DFT results

1T-HfS2 (space group P-3m1), (0001) plane strained biaxially by +3%, remaining dimensions unchanged
functional: PBE+D3(BJ)
electron effective mass: 0.72 electron masses

In4P3As (space group Cm)
functional: PBE+D3
electron effective mass: 0.03 electron masses

GeSiO4 (space group I-4), -1% uniaxial strain along [100]
functional: PBEsol
electron effective mass: 0.56 electron masses

double perovskite MgLa2ZrO6, +1.5% strain along the [100] axis, no transverse cell relaxation
functional: PBEsol
remark: doubtful
electron effective mass: 1.51 electron masses

MgCdGe2P4 (space group I-4), -2.4% biaxial strain parallel to (001)
functional: revTPSS
electron effective mass: 0.35 electron masses

GeSi2N4 (space group Pm), (100) plane strained biaxially by +2.4%, remaining dimensions unchanged
functional: GFN1-xTB (tight binding)
electron effective mass: 0.83 electron masses

MgPbO2 (space group P4mm)
functional: LDA
electron effective mass: 0.52 electron masses

chalcopyrite BeSiN2, +0.8% [001] uniaxial strain
functional: mBJ
electron effective mass: 0.41 electron masses

GaAlN2 (space group Pmn21), +2.4% strain along the [100] axis, no transverse cell relaxation
functional: WC
electron effective mass: 0.23 electron masses

PbZn3SeSTe2 (space group Cm)
functional: PBE
electron effective mass: 0.29 electron masses

GaAlP2 (space group R3m)
functional: GLLB-SC
electron effective mass: 0.33 electron masses

Mg3Cd5S7Se (space group P3m1)
functional: optB88-vdW
electron effective mass: 0.17 electron masses

In6WO12 (space group R-3)
functional: PBE
electron effective mass: 0.25 electron masses

Pb2HfSnO6 (space group P4/mmm)
functional: PBE
electron effective mass: 0.27 electron masses

BaSrHf2O6 (space group P4/mmm), -1% [110] uniaxial strain
functional: r2SCAN
electron effective mass: 0.48 electron masses

MnZnO3 (space group R32), (0001) plane strained biaxially by +3%, remaining dimensions unchanged
functional: PBEsol
remark: doubtful
electron effective mass: 3.14 electron masses

Ca3HfTi2O9 (space group P-3m1), lattice fixed to that of Sr3HfTi2O9
functional: PBEsol
electron effective mass: 0.66 electron masses

InSc2AlO6 (space group R3), +1% biaxial strain parallel to (0001)
functional: PBEsol
electron effective mass: 0.45 electron masses

Cs2NaLaCl6 (space group P4/mmm), under 6 GPa
functional: r2SCAN
electron effective mass: 1.21 electron masses

MgCdZnTe3 (space group P3m1)
functional: PBEsol
electron effective mass: 0.09 electron masses

In4Se3S (space group P3m1)
functional: PBE+D3(BJ)
electron effective mass: 0.08 electron masses

TiSi2O6 (space group C2), -2% [010] uniaxial strain
functional: LAK
remark: doubtful
electron effective mass: 9.07 electron masses

ZrO2 (space group P42/nmc), +1% strain along the [001] axis, no transverse cell relaxation
functional: LAK
electron effective mass: 0.89 electron masses

Bi2SeTe2, sheet, -1% uniaxial strain in its plane, at right angles to a shortest lattice vector
functional: r2SCAN
electron effective mass: 0.12 electron masses

GaAlAs2 (space group Cm), +1.6% strain along the [100] axis, no transverse cell relaxation
functional: PW91
electron effective mass: 0.07 electron masses

KLuS2 (space group R-3m), under 0.5 GPa
functional: PBE
electron effective mass: 0.53 electron masses

In3AlPAs3 (space group R3m)
functional: PBE+D3(BJ)
electron effective mass: 0.04 electron masses

Li2RhInO4 (space group P-3m1)
functional: SCAN
electron effective mass: 0.44 electron masses

LiBS2 (space group P3m1), +2% [0001] uniaxial strain
functional: rev-vdW-DF2
electron effective mass: 0.41 electron masses

Na3BiSe3 (space group P213), under 2 GPa
functional: PBE+D3(BJ)
electron effective mass: 0.84 electron masses

t-HfO2
functional: mBJ
electron effective mass: 0.97 electron masses

Rb2Te (space group P63/mmc)
functional: LDA
electron effective mass: 0.21 electron masses